Calculated properties

clean Si(001)-2×1, band of the symmetric B-H stretch of BH2 bonded to Si (one mode per cell) at the reacting site after the step BH3(g) → BH2* + H* (at the two atoms of one dimer (bare Si and bare Si)), 2.4 nm² cell by rev-vdW-DF2 (remark: not checked against measurements; the product may have lower forms) => infrared intensity per cell for polarization perpendicular to the surface 25 km/mol
amorphous SiO2 with 4.1 OH per nm², band of the umbrella of CH3 bonded to Si (3 modes per cell) at the reacting site after the step O-H* + SiMe3(OEt) → O-SiMe3* + EtOH, 1.5 nm² cell by r²SCAN+rVV10 (remark: not checked against measurements; one small patch, and a learned potential made the glass; the product may have lower forms) => infrared intensity per cell for polarization perpendicular to the surface 27 km/mol